Relaxed structures from a DFT study of the gas-phase protolysis Ti(N(CH3)2)3Cp + CH3OH → Ti(N(CH3)2)3(CH3O) + CpH

They can include metastable forms and fragments. Learned potentials proposed many of the starting structures.

The reactants' complex (12 C, 27 H, 3 N, 1 O and 1 Ti atoms, singlet), relaxed in ωB97X-D3(BJ):
44
pbc="F F F"
Ti 0.076 -0.197 0.486
C -1.829 0.234 2.644
H -2.67 0.939 2.79
H -2.226 -0.665 2.146
H -1.472 -0.064 3.651
N -0.779 0.834 1.847
C -0.201 1.992 2.492
H -0.975 2.752 2.716
H 0.288 1.733 3.454
H 0.554 2.457 1.842
C -1.837 -1.976 -1.188
H -2.7 -2.454 -0.682
H -2.141 -1.792 -2.237
H -1.014 -2.698 -1.208
N -1.463 -0.738 -0.531
C -2.587 0.19 -0.612
H -2.385 1.108 -0.047
H -3.506 -0.269 -0.198
H -2.805 0.464 -1.663
C 2.335 1.792 -0.238
H 2.966 1.142 0.379
H 2.846 1.944 -1.209
H 2.287 2.78 0.262
N 1.005 1.238 -0.422
C 0.184 2.18 -1.175
H 0.675 2.457 -2.127
H 0.012 3.113 -0.603
H -0.793 1.747 -1.42
C 1.968 -0.953 1.692
H 2.553 -0.219 2.248
C 0.831 -1.643 2.185
H 0.4 -1.535 3.179
C 0.332 -2.459 1.144
H -0.554 -3.091 1.198
C 1.17 -2.281 0.01
H 1.064 -2.752 -0.966
C 2.183 -1.362 0.354
H 2.961 -1.01 -0.322
C 0.707 -0.624 -3.595
H 0.171 -1.485 -3.156
H -0.019 0.202 -3.717
H 1.065 -0.916 -4.594
O 1.828 -0.241 -2.825
H 1.499 0.126 -1.982
